According to r2SCAN, TlScTe2 [R-3m] has a volume of 32 Å³ per atom.
At the r²SCAN+rVV10 level, Mn2ZnAs2 [Cm, #8] shows an energy of formation of -0.3 eV per atom.
At the r²SCAN+U level, TlCrO2 [R-3m, #166] shows a largest atomic moment of 2.48 μB, a magnetisation of 0.65 T, a size of the spin polarisation at Fermi level of 70 % and a lead of parallel spins over the best other order of 6 meV per magnetic atom.
According to r2SCAN, BaFe2N3 [Cmc21, #36] (remark: the magnetic order is undecided) has a net moment of 0.2 μB per atom.
According to r2SCAN, Na3TlSnSe4 [P-43m, #215] has a net moment of 0.0 μB per atom.
According to r²SCANh, RbRu(CO3)2 [R-3, #148] has a calculated band gap of 1.9 eV.
According to r²SCANh, ZnBeGe2N4 [P-4m2, #115] has a volume of 10 Å³ per atom.
According to r2SCAN, KBaF3 [R3c, #161] has a density of 3.55 g/cm³ and a cohesive energy of 4.69 eV/atom.